Simulation summary

| formula | symmetry | theory | average volume per atom [Å^3/atom] |
|---|---|---|---|
| Al2BP3 | P3m1 | GGA-PBEsol | 17.4 |